Computed values

Crystal; Symmetry; Method; Lowest zone-center optical phonon frequency (negative if imaginary) [cm-1]
tetragonal CuKO; I4/mmm, tetragonal; SevenNet-l3i5 (machine-learned potential); 57.01
NaTbO2; I41/amd; PET-OMat-S (machine-learned potential); 75.07